DFT results

With DFT (r2SCAN), we obtain for oxygen vacancy near the a-Al2O3/a-SiO2 interface (5.4 Å into the amorphous Al2O3 from interface 2, at a site bonded to 2 Al) (remark: one site in one model; a metastable level in HSE06; the glass itself may hold the carrier; a nearby site is lower; a lower state of another sort isn't counted; includes a wider rearrangement of the stack; not converged with the cell's size; a lower structure may be missing; the same calculation in HSE06 missed its lab check) an ε(+2/+1) − E_VBM, a-Al2O3 of 4.08 eV.